LDA predicts that SnGeSiN4 [P21/m, monoclinic] (-3% (001) biaxial strain, out-of-plane dimension fixed) has a calculated energy gap of 2.24 eV.
GFN1-xTB (tight binding) predicts that wurtzite BP [P63mc] (at 10 GPa) has a calculated energy gap of 2.57 eV. In the lab, BP (adamantine, F-43m) at ambient pressure shows a band gap of 2.0 eV (300 K).
SCAN predicts that Ni4Sb3S5 [R3, rhombohedral] (at the lattice parameters of Ni4As3S5) has a calculated energy gap of 0.00 eV.
PW91 gives RhPtAl2 [P4/mmm, tetragonal] ((001) biaxial strain, ε = -2.25%) a calculated energy gap of 0.00 eV.